DFT results

Compound	Space group	System	Theory	Remark	Result
MgCd5Se4Te2	No. 156	P dopant on a Se site (PSe) (site 3 of 4), 1 out of 12	r2SCAN+D4	-	substitution energy 2.16 eV
LaRhNiAl2	No. 129	(100) face, 8.5 Å thick film	r2SCAN+rVV10	-	density of states within about 0.2 eV of the Fermi level 0.742 states/eV per atom
Cs2BiF6	No. 225	(111) face, 5.4 Å thick film	DFT-PBEsol	doubtful: the average over energy may be far from the value at the Fermi level itself, and can even change the other way	density of states within about 0.2 eV of the Fermi level 0.544 states/eV per atom
Pt3Pd2	-	(110)-oriented slab, film thickness ~8 Å, {100}-oriented with respect to the parent cubic axes, Ni in place of the outermost Pd	DFT-r2SCAN	-	magnetic moment 0.51 μB/atom
Ti3TaCoAl5	No. 99	(110) face, 4.0 Å thick film	DFT-r2SCAN	-	work function 4.12 eV
SrPtPoO6	No. 149	(11-20) face, 8.1 Å thick film	DFT-HSE06	-	surface energy 1.43 J/m2
TaSn4S7Se3	P3m1	In substituting for Sn (site 3 of 4), 1 in 12	PET-MAD-S 1.6 (machine-learned potential)	doubtful: it includes the strain energy of another functional's geometry	substitution energy 0.27 eV
CaPbTi2O6	No. 38	neutral O vacancy (VO) (site 3 of 4), 30-atom supercell, referenced to the pure elements	SevenNet-0 (machine-learned potential)	-	formation energy 5.41 eV